Simulation summary

baddeleyite-type HfO₂, lead-for-hafnium substitution (PbHf), charge +1, spin 1/2, about C1 symmetry, nucleus: Hf with 7 O at 2.04 to 2.22 Å, 2.17 Å from the atom with the most spin; r2SCAN on HSE06 geometries; Voronoi spin population of the atom: -0.014 electrons